BaPtH4 (Immm); HSE; calculated minimum direct band gap: 3.25 eV; calculated fundamental gap including spin–orbit effects: 2.76 eV; calculated lowest direct energy gap with spin–orbit effects: 2.94 eV
Cs3YAc2Se6 (C2/m, monoclinic); r²SCAN+rVV10; calculated minimum direct band gap: 2.69 eV; calculated fundamental gap including spin–orbit effects: 2.37 eV
LiAc4PtO8 (Cmmm); HSE; calculated minimum direct band gap: 1.65 eV
Ba2MnB6O12 (R-3, rhombohedral); HSE; calculated minimum direct band gap: 5.38 eV
Cu(AsF6)2 (P-1, triclinic); HSE; calculated minimum direct band gap: 4.86 eV
beta-ZrMo2O8; HSE; calculated minimum direct band gap: 4.45 eV; calculated fundamental gap including spin–orbit effects: 4.35 eV
BaLaInO4 (P2_1/c, monoclinic); HSE; calculated minimum direct band gap: 4.30 eV; calculated fundamental gap including spin–orbit effects: 4.22 eV
Rb2LaInBr6 (P2_1/c, monoclinic); r²SCAN+rVV10; calculated minimum direct band gap: 3.23 eV
Mn3O2F4 (C2/m, monoclinic); HSE; calculated minimum direct band gap: 2.20 eV
TlBH4 (Imm2); HSE; calculated minimum direct band gap: 4.81 eV; calculated fundamental gap including spin–orbit effects: 3.96 eV; calculated lowest direct energy gap with spin–orbit effects: 4.43 eV
C8H16O4 (I4, tetragonal); HSE; calculated minimum direct band gap: 8.21 eV; calculated fundamental gap including spin–orbit effects: 8.10 eV
C12H10Mn2N4O10 (P21/c); r²SCAN+rVV10; calculated minimum direct band gap: 1.44 eV
Cu3Co(PO4)4 (Pm, monoclinic); HSE; calculated minimum direct band gap: 1.26 eV
C14H15N3O3 (P-1, triclinic); HSE; calculated minimum direct band gap: 3.12 eV; calculated fundamental gap including spin–orbit effects: 3.12 eV
Rb2CaCdSb2 (Ibam, orthorhombic); HSE; calculated minimum direct band gap: 1.78 eV; calculated fundamental gap including spin–orbit effects: 1.59 eV; calculated lowest direct energy gap with spin–orbit effects: 1.63 eV
Cs3Ag2I2Br3 (I4/mmm); r²SCAN+rVV10; calculated minimum direct band gap: 2.64 eV; calculated fundamental gap including spin–orbit effects: 1.46 eV